First-principles data

r²SCAN+rVV10 shifted to the HSE06 gap predicts that KNaLa2Br8 in P2/m has an E_onset (direct absorption, α = 1/μm) of 4.83 eV, a calculated excess of the optical onset over the energy gap of 0.07 eV, an E_onset (direct absorption, α = 10/μm) of 5.09 eV, a linear absorption coefficient (direct transitions, 589 nm) of 0.00 per μm and an ideal solar cell efficiency for a 0.5 μm thick absorber with direct absorption only of 0.0 %. r²SCAN shifted to the HSE06 gap gives LiCuF4 in C2/m an E_onset (direct absorption, α = 1/μm) of 3.51 eV, a calculated excess of the optical onset over the energy gap of 0.25 eV, an E_onset (direct absorption, α = 10/μm) of 4.03 eV, a linear absorption coefficient (direct transitions, 589 nm) of 0.00 per μm and an ideal solar cell efficiency for a 0.5 μm thick absorber with direct absorption only of 1.1 %. r²SCAN shifted to the HSE06 gap predicts that Ba3Ti2O7 in Fmm2 has an E_onset (direct absorption, α = 1/μm) of 4.14 eV, a calculated excess of the optical onset over the energy gap of 0.27 eV, an E_onset (direct absorption, α = 10/μm) of 4.49 eV, a linear absorption coefficient (direct transitions, 589 nm) of 0.00 per μm and an ideal solar cell efficiency for a 0.5 μm thick absorber with direct absorption only of 0.0 %. r²SCAN shifted to the HSE06 gap predicts that BaTe3O7 in P21/c has an E_onset (direct absorption, α = 1/μm) of 4.45 eV, a calculated excess of the optical onset over the energy gap of 0.03 eV, an E_onset (direct absorption, α = 10/μm) of 4.80 eV, a linear absorption coefficient (direct transitions, 589 nm) of 0.00 per μm and an ideal solar cell efficiency for a 0.5 μm thick absorber with direct absorption only of 0.0 %. r²SCAN+rVV10 shifted to the HSE06 gap predicts that CsGe2Cl5 in I4/mcm has an E_onset (direct absorption, α = 1/μm) of 3.71 eV, a calculated excess of the optical onset over the energy gap of 0.08 eV, an E_onset (direct absorption, α = 10/μm) of 3.89 eV, a linear absorption coefficient (direct transitions, 589 nm) of 0.00 per μm and an ideal solar cell efficiency for a 0.5 μm thick absorber with direct absorption only of 0.5 %. r²SCAN+rVV10 shifted to the HSE06 gap predicts that (O2)PbF5 in P-1 has an E_onset (direct absorption, α = 1/μm) of 2.99 eV, a calculated excess of the optical onset over the energy gap of 0.06 eV, an E_onset (direct absorption, α = 10/μm) of 3.43 eV, a linear absorption coefficient (direct transitions, 589 nm) of 0.00 per μm and an ideal solar cell efficiency for a 0.5 μm thick absorber with direct absorption only of 3.8 %. r²SCAN shifted to the HSE06 gap gives Li6CuO4 in P42/nmc an E_onset (direct absorption, α = 1/μm) of 3.27 eV, a calculated excess of the optical onset over the energy gap of 0.01 eV, an E_onset (direct absorption, α = 10/μm) of 3.29 eV, a linear absorption coefficient (direct transitions, 589 nm) of 0.00 per μm and an ideal solar cell efficiency for a 0.5 μm thick absorber with direct absorption only of 2.4 %. r²SCAN shifted to the HSE06 gap predicts that KTlMo2O8 in P-3m1 has an E_onset (direct absorption, α = 1/μm) of 4.84 eV, a calculated excess of the optical onset over the energy gap of 0.15 eV, an E_onset (direct absorption, α = 10/μm) of 5.21 eV, a linear absorption coefficient (direct transitions, 589 nm) of 0.00 per μm and an ideal solar cell efficiency for a 0.5 μm thick absorber with direct absorption only of 0.0 %. r²SCAN shifted to the HSE06 gap gives α-CaZn2(PO4)2 an E_onset (direct absorption, α = 1/μm) of 6.81 eV, a calculated excess of the optical onset over the energy gap of 0.92 eV, an E_onset (direct absorption, α = 10/μm) of 7.48 eV, a linear absorption coefficient (direct transitions, 589 nm) of 0.00 per μm and an ideal solar cell efficiency for a 0.5 μm thick absorber with direct absorption only of 0.0 %. r²SCAN+U shifted to the HSE06 gap gives LiMnVF6 in P321 an E_onset (direct absorption, α = 1/μm) of 5.44 eV, a calculated excess of the optical onset over the energy gap of 1.75 eV, an E_onset (direct absorption, α = 10/μm) of 6.79 eV, a linear absorption coefficient (direct transitions, 589 nm) of 0.00 per μm and an ideal solar cell efficiency for a 0.5 μm thick absorber with direct absorption only of 0.2 %. r²SCAN shifted to the HSE06 gap predicts that Rb3NpO4(OH)2·H2O in P21/c has an E_onset (direct absorption, α = 1/μm) of 4.57 eV, a calculated excess of the optical onset over the energy gap of 0.89 eV, an E_onset (direct absorption, α = 10/μm) of 4.86 eV, a linear absorption coefficient (direct transitions, 589 nm) of 0.00 per μm and an ideal solar cell efficiency for a 0.5 μm thick absorber with direct absorption only of 0.0 %. r²SCAN shifted to the HSE06 gap predicts that AcCoH6 in R-3m has an E_onset (direct absorption, α = 1/μm) of 3.64 eV, a calculated excess of the optical onset over the energy gap of 0.05 eV, an E_onset (direct absorption, α = 10/μm) of 4.15 eV, a linear absorption coefficient (direct transitions, 589 nm) of 0.00 per μm and an ideal solar cell efficiency for a 0.5 μm thick absorber with direct absorption only of 0.7 %. r²SCAN shifted to the HSE06 gap gives RbGaSi3O8 in P-1 an E_onset (direct absorption, α = 1/μm) of 6.92 eV, a calculated excess of the optical onset over the energy gap of 0.42 eV, an E_onset (direct absorption, α = 10/μm) of 8.18 eV, a linear absorption coefficient (direct transitions, 589 nm) of 0.00 per μm and an ideal solar cell efficiency for a 0.5 μm thick absorber with direct absorption only of 0.0 %. r²SCAN shifted to the HSE06 gap predicts that ScPO4 in P63mc has an E_onset (direct absorption, α = 1/μm) of 6.72 eV, a calculated excess of the optical onset over the energy gap of 0.00 eV, an E_onset (direct absorption, α = 10/μm) of 6.85 eV, a linear absorption coefficient (direct transitions, 589 nm) of 0.00 per μm and an ideal solar cell efficiency for a 0.5 μm thick absorber with direct absorption only of 0.0 %. r²SCAN shifted to the HSE06 gap + spin-orbit coupling gives NaBaIrF6 in P312 an E_onset (direct absorption, α = 1/μm) of 5.20 eV, a calculated excess of the optical onset over the energy gap of 0.83 eV, an E_onset (direct absorption, α = 10/μm) of 8.93 eV, a linear absorption coefficient (direct transitions, 589 nm) of 0.00 per μm and an ideal solar cell efficiency for a 0.5 μm thick absorber with direct absorption only of 0.0 %. r²SCAN+rVV10 shifted to the HSE06 gap gives C5H6Br2N2O2 in Pnma an E_onset (direct absorption, α = 1/μm) of 5.00 eV, a calculated excess of the optical onset over the energy gap of 0.71 eV, an E_onset (direct absorption, α = 10/μm) of 5.13 eV, a linear absorption coefficient (direct transitions, 589 nm) of 0.00 per μm and an ideal solar cell efficiency for a 0.5 μm thick absorber with direct absorption only of 0.0 %.